When Nb3Ru in Fm-3m (at 5 GPa) is calculated with HISS (remark: without LO-TO splitting), the ω_max(Γ) is 251 cm⁻¹.
When B19 MoRh (uniaxially strained by +2.4% along [010], zero transverse strain) is calculated with r²SCAN (remark: without LO-TO splitting), the ω_max(Γ) is 208 cm⁻¹.